DFT results

With harmonic transition-state theory on optB88-vdW//rev-vdW-DF2, we obtain for Mo(acac)3* -> Mo(CH3C(O)CC(CH3)O)(acac)2* + H* on Mo(110), C2H5 precoverage 3.4 per nm² (1.75 nm² cell, acac: acetylacetonate) (remark: the same calculation in rev-vdW-DF2 missed its lab check on clean surfaces' barriers; may be too fast, as any rise to the separated fragments isn't counted) a log10 kf(200 °C) in s⁻¹ of 12.0, a log10 kf(300 °C) in s⁻¹ of 12.3, a log10 kf(400 °C) in s⁻¹ of 12.5 and a log10 of the reactive sticking probability at 300 °C, assuming no blocking by the layer of 0.0.